Calculated properties

IrNiSi2 in Pmm2
functional: GGA-PBEsol
bulk modulus K: 221 GPa

Zr₅CN₄ in I4/mmm
functional: SevenNet-l3i5 (machine-learned potential)
bulk modulus K: 242 GPa

fcc Al
functional: EAM (force field)
bulk modulus K: 75 GPa
experimental value: bulk modulus 70 GPa (typical value)

Ca₆SnPbO₂ in Fm3̄m
functional: r²SCAN
bulk modulus K: 59 GPa

Mg₂CdZnO₄ in P4mm
functional: MACE-MPA-0 (machine-learned potential)
bulk modulus K: 120 GPa

Mg₂WMoO₈ in C2
functional: PET-OMat-S (machine-learned potential)
bulk modulus K: 42 GPa

PdPt₇Ge₄Si₄ in Cm
functional: MACE-MPA-0 (machine-learned potential)
bulk modulus K: 163 GPa

Cu₂ZrWO₆ in R3̄
functional: PET-OMAD-S (machine-learned potential)
bulk modulus K: 208 GPa

VTaC₂ in P4/mmm
functional: PET-OMAD-S (machine-learned potential)
bulk modulus K: 298 GPa

Hf3Zr5C2N6 in Pm
functional: PET-OMAD-S (machine-learned potential)
bulk modulus K: 237 GPa

ScGaAl₂O₆ in R3
functional: DFT-LDA
bulk modulus K: 230 GPa

Ga2AlP2As in P3m1
functional: GGA-PBE
bulk modulus K: 73 GPa

Sc₃InAlGaN₆ in Cm
functional: GGA-PBEsol
bulk modulus K: 211 GPa

PtZnSn₂ in P3̄m1
functional: GGA-PBE
bulk modulus K: 72 GPa

NaBiSeTe in R3m
functional: SevenNet-0 (machine-learned potential)
bulk modulus K: 29 GPa

Ta₂W₂GeSi₇ in Cm
functional: MACE-MPA-0 (machine-learned potential)
bulk modulus K: 238 GPa

Sr3Ca5 in I4/mmm
functional: GGA-PBE
remark: doubtful: differences from other cells or methods may come from unequal k-meshes, smearings or other settings
bulk modulus K: 15 GPa

Hf₂Nb₄C₅ in C2
functional: PET-OMat-S (machine-learned potential)
bulk modulus K: 222 GPa

LaY₃P₄ in I4/mmm
functional: MACE-MPA-0 (machine-learned potential)
bulk modulus K: 84 GPa

Cd₅HgS₃TeSe₂ in Pm
functional: PET-OMAD-S+D3(BJ) (machine-learned potential)
bulk modulus K: 57 GPa

K5BaSrSb3 in I-4m2
functional: GGA-PBEsol
bulk modulus K: 16 GPa

Ta₂WMo₂ in Fmmm
functional: EAM (force field)
bulk modulus K: 245 GPa

Si₃Ge₂Sn in P3m1
functional: PET-OMat-S (machine-learned potential)
bulk modulus K: 63 GPa